Simulation summary

r²SCAN gives MnPt2Zn6 [C2/m] a resistivity times mean free path along worst axis of 16.8 ×10⁻¹⁶ Ω m² and a spin polarisation of current of 34 %.